First-principles data

bcc columbium by DFT-PBE → lattice constant a 3.308 Å; vs lab value: a = 3.3 Å (bcc, 273 K)
orthorhombic InSnO3Br (Pmmm), Bi substituting for Sn, 1/4 substitution by DFT-PBEsol → lattice constant a 3.662 Å, lattice constant b 4.112 Å, lattice constant c 6.613 Å, mean distance from the doped site to its 6 nearest neighbours 2.338 Å, change in volume per atom 4.859 %
Sb2STe2 (R3m) by PBE+D3(BJ) → lattice constant a 4.142 Å, lattice constant c 29.02 Å
monoclinic SrTiGeO5 (P21/c), Ga substituting for Ge, 1/4 substitution by DFT-PBEsol → lattice constant a 6.820 Å, lattice constant b 9.075 Å, lattice constant c 7.271 Å, mean distance from the doped site to its 4 nearest neighbours 1.843 Å, change in volume per atom 1.131 %